We ran ωB97X-D3(BJ) on the reactant complex (RC) for the abstraction WOF4(g) + H(g) → WOF3(g) + HF(g) (spin doublet) and found that its r_W–F (bond cleaved in the reaction) is 1.85 angstrom, its Mayer bond index of the W-F bond that the reaction cleaves is 1.02, its d(H–F) for the bond formed by the reaction is 3.50 angstrom and its Mayer bond order for the hydrogen–fluorine bond established in the course of the reaction is 0.00.

We ran ωB97X-D3(BJ) on gaseous WFCl2 (name: dichlorofluorotungsten) and found that its W–F interatomic distance is 1.865 angstrom, its r(W-Cl) (center to ligand) is 2.254 angstrom, its angle subtended at W by two Cl atoms is 121 ° and its Cl–W–F valence angle is 120 °.

When an intermediate complex in the ligand exchange WOF4 + Al(CH3)3 → WO(CH3)F3 + Al(CH3)2F in the gas phase (on the singlet surface, new bonds made with the old ones still present) is calculated with ωB97X-V, the r_W–F (bond cleaved in the reaction) is 2.01 angstrom, the Mayer bond index of the W-F bond that the reaction cleaves is 0.55, the r_Al–C (bond cleaved in the reaction) is 2.09 angstrom, the Mayer bond index of the Al-C bond that the reaction cleaves is 0.67, the d(W–C) for the bond formed by the reaction is 2.51 angstrom and the Mayer bond order for the tungsten–carbon bond established in the course of the reaction is 0.43.

When the protolytic elimination of HF from WF6 + HI to form WF5I in the gas phase is calculated with ωB97X-D3(BJ), the first reactant's reacting W–F bond length is 1.84 angstrom, the Mayer bond order of the reacting W-F bond in the first reactant is 1.09, the Hirshfeld charge q_W in reactant 1 is 0.99 e, the r(H-I) for the reacting bond of reactant 2 is 1.61 angstrom and the Mayer's bond order for the reacting hydrogen-iodine bond in the second-listed reactant is 0.99.